Simulation summary

Si dangling bond (backed by three N) with added S near the interface of SiO2 on Si3N4, 2.0 Å into the amorphous Si3N4 from interface 1 by HISS (remark: one site in one model; shallow levels aren't counted; a lower structure may be missing; the passivant also bonds to other atoms) => preferred charge state for a Fermi level at the valence band top of amorphous Si3N4 1 e, equilibrium defect charge in the n-type limit, EF = EC of amorphous Si3N4 -1 e